DFT results

| Crystal | Symmetry | Case | Functional | Shortest distance from In to the nearest In [Å] | Shortest distance from In to the nearest W [Å] | Shortest distance from W to the nearest W [Å] |
|---|---|---|---|---|---|---|
| W | Im-3m | randomly placed In atoms on W sites, 3.0 per 100 lattice sites | DFT (PBEsol) | 2.79 | 2.76 | 2.60 |